Calculated properties

intermetallic Hf₃Cu₄Sn₄ [P-43m], (210) slab by r2SCAN => surface energy per unit area 1.48 J/m^2
CoZnB (cobalt zinc boride) [Cmcm], (150) slab by r2SCAN => surface energy per unit area 1.46 J/m^2